formula; symmetry; system; method; remark; result
(101) surface of α-cristobalite SiO₂ with 4.9 Q³ silanols/nm²; -; "gain peak (mostly the O-H stretch of weakly hydrogen-bonded OH bonded to Si; the lower in wavenumber of 2 such) in the infrared difference spectrum (after less before, reacting groups only, field normal to the surface, 20 cm-1 line width) of the step Ta-O-H* + HfCl4 → Ta-O-HfCl3* + HCl (earlier: TaCl5 binds at O-H and loses Cl as HCl, then H2O replaces the grafted group's Cl with OH, releasing HCl (four times)), 1.6 nm² supercell"; r²SCAN+rVV10; "such values missed their lab check in r2SCAN+rVV10; the product may have lower forms"; harmonic wavenumber 3705 1/cm
hafnium oxide HfO₂; Pca2₁, no. 29; complex of substitutional C on the O site and an O vacancy defect, charge -2, at a 4-fold site of O, C1 symmetry, local vibrational mode: the only one; PBEsol at r²SCAN's lattice; "its lab check passed, but had no case like this; may lie within the host's longitudinal optical band"; harmonic wavenumber 811 1/cm
clean (111) surface of rhodium; -; "band of the umbrella of CH3 bonded to C (mixed with the antisymmetric deformation of CH3 bonded to C; one mode per cell) at the reacting site before the step Et* + H* → C2H6 (earlier: C2H6 dissociates at a bond to H), 1.0 nm² supercell"; r²SCAN+rVV10; such values missed their lab check in r2SCAN+rVV10; harmonic wavenumber 1399 1/cm
4H-SiC(0001) surface with each topmost Si atom terminated by one OH group; -; "band of the Si-O stretch of OH bonded to Si (mixed with the motion of the slab's own bonds; bend of OH bonded to Si; 7 modes per cell) at the reacting site after the step O-H* + MoO2Cl2 → O-MoO2Cl* + HCl, 1.0 nm² supercell"; rev-vdW-DF2; "an idealized termination; the product may have lower forms"; mean harmonic wavenumber weighted by IR intensity 851 1/cm
Ge-I; -; complex of Bi on a lattice site and N on a lattice site, at the measured lattice, charge 0, C3v symmetry, local vibrational mode: the only one, 2-fold degenerate; RPBE; -; harmonic wavenumber for a supercell of 64 lattice sites with single-k-point sampling 540 1/cm
bare Mo(110); -; "band of the torsion of CH3 bonded to three Mo (mixed with the rock of CH3 bonded to three Mo; one mode per cell) at the reacting site after the step AlMe2(OiPr) → AlMe(OiPr)* + Me*, 1.1 nm² cell"; PBEsol; "such values missed their lab check in r2SCAN+rVV10; the product may have lower forms"; harmonic wavenumber 456 1/cm
(0001) surface of β-Si₃N₄ bearing 6.0 NH₂ and 6.0 NH per square nanometer; -; band of the N-H stretch of NH bonded to two Si (one mode per cell) at the reacting site after the step N-H* + B2H6 → N-B2H5* + H2, 1.5 nm² supercell; r²SCAN+rVV10; "such values missed their lab check in r2SCAN+rVV10; the product may have lower forms"; "harmonic wavenumber 3513 1/cm; Morse-estimated fundamental ν01 3352 1/cm; ν̃_harm with H replaced by ²H 2566 1/cm"
sphalerite (ZnS); -; H interstitial defect, charge -1, C2v symmetry, local vibrational mode: the highest of 3; r2SCAN; -; "harmonic wavenumber 1282 1/cm; harmonic wavenumber for a supercell of 64 lattice sites with single-k-point sampling 1277 1/cm; ω_harm (defect H → D) 912 1/cm"
a-InGaZnO₄ terminated by OH at an areal density of 6.9 nm⁻²; -; band of the O-H stretch of OH bonded to Ga and Si (one mode per cell) at the reacting site after the step O-SiH2(NHtBu)* + H2O → O-SiH2(OH)* + tBuNH2 (earlier: SiH2(NHtBu)2 binds at O-H and loses NHtBu as tBuNH2), 1.2 nm² supercell; PBEsol; "such values missed their lab check in r2SCAN+rVV10; one small patch, and a learned potential made the glass; the product may have lower forms"; harmonic wavenumber 3567 1/cm
silicon (100)-(2×1) surface with one OH group and one hydrogen atom per dimer and the groups lined up on one side of the row; -; gain peak (mostly the O-H stretch of OH bonded to Si) in the infrared difference spectrum (after less before, reacting groups only, field normal to the surface, 20 cm-1 line width) of the step O-H* + O-MoO2Cl* → (O)2MoO2* + HCl (earlier: MoO2Cl2 binds at O-H and loses Cl as HCl), 1.2 nm² supercell; r²SCAN+rVV10; the product may have lower forms; harmonic wavenumber 3800 1/cm
cubic Y₂O₃; Ia3̄, no. 206; complex of substitutional F on the O site and a H interstitial defect, charge 0, C1 symmetry, local vibrational mode: the 2nd highest of 3; PBEsol at r²SCAN's lattice; -; harmonic wavenumber for a supercell of 80 lattice sites with single-k-point sampling 1082 1/cm
OH-terminated α-Al₂O₃(0001) with 15.3 bridging OH nm⁻²; -; "band of the O-H stretch of weakly hydrogen-bonded OH bonded to two Al (the lower in wavenumber of 2 such; 2 modes per cell) at the reacting site after the step Ru(chd)(CO)3 → Ru(chd)(CO)2* + CO (chd = 1,3-cyclohexadiene), 1.4 nm² supercell"; r²SCAN+rVV10; "such values missed their lab check in r2SCAN+rVV10; the product may have lower forms"; "mean harmonic wavenumber weighted by IR intensity 3757 1/cm; ν̃_harm with H replaced by ²H 2735 1/cm"
Ru(0001) with 0.25 ML of O in hcp hollows, (2×2); -; gain peak (mostly the C-H stretch of CH3 bonded to Al and Ru) in the infrared difference spectrum (after less before, reacting groups only, field normal to the surface, 20 cm-1 line width) of the step AlMe3 → AlMe2* + Me*, 1.0 nm² supercell; r²SCAN+rVV10; "such values missed their lab check in r2SCAN+rVV10; the product may have lower forms"; harmonic wavenumber 2876 1/cm
clean (111) surface of iridium; -; "band of the skeletal bend at C bonded to Co, Ir and O (mixed with the skeletal bend at Co bonded to six C and three Ir; skeletal bend at Ir bonded to C, Co and 9 Ir; the 2nd highest in wavenumber of 3 such; one mode per cell) at the reacting site after the step CoCp(CO)2 → Co(C5H5)(CO)* + CO*, 1.0 nm² supercell"; r²SCAN+rVV10; "such values missed their lab check in r2SCAN+rVV10; the product may have lower forms"; "harmonic wavenumber 455 1/cm; ν̃_harm with H replaced by ²H 454 1/cm"
hexagonal GaN; -; complex of a F interstitial defect and a F interstitial defect, charge -1, Cs symmetry, local vibrational mode: the highest of 4 found about its light atoms, in a phonon gap; HSE06 at r²SCAN's lattice; its lab check passed, but had no case like this; harmonic wavenumber 494 1/cm
2H-MoS2; P63/mmc; Re on Mo's site next to interstitial H, 2H polytype, at the measured lattice, charge 0, Cs symmetry, local vibrational mode: the highest of 3, mainly a stretch of S-H; RPBE; -; harmonic wavenumber 2042 1/cm